{"formula": "dissociation of adsorbed H2O into adsorbed OH and H on PF3-precovered Mo(110) (3.6 PF3 per nm²)", "case": "1.12 nm² of surface per periodic cell", "xc": "optB88-vdW//rev-vdW-DF2", "remark": "the same calculation in rev-vdW-DF2 missed its lab check on clean surfaces' barriers; any barrier to entering the layer is left out", "energy of the transition state relative to the gas-phase reactant [eV]": -0.57}
{"formula": "surface reaction (CH3)3CNH2_ads → CH3C(CH2)(CH3)NH2_ads + H_ads on Ru(0001) with 9.8 × 10¹⁴ cm⁻² of preadsorbed O", "case": "1.02 nm² of surface per periodic cell", "xc": "RPBE//rev-vdW-DF2", "remark": "any barrier to entering the layer is left out", "energy of the transition state relative to the gas-phase reactant [eV]": 0.78}